Calculated properties

one palladium atom replacing silicon 2.1 Å into CsCl-type RuSi from the (110) facet terminated by ruthenium and silicon | rev-vdW-DF2 | height of the palladium atom over the uppermost atoms of the pristine surface: -2.10 angstrom | off-site relaxation distance of palladium: 0.00 angstrom | distance between Pd and the closest Ru atom: 2.54 angstrom | distance between Pd and the closest Si atom: 2.89 angstrom | Bader charge on Pd: -0.20 e | largest atomic displacement in the host lattice: 0.12 angstrom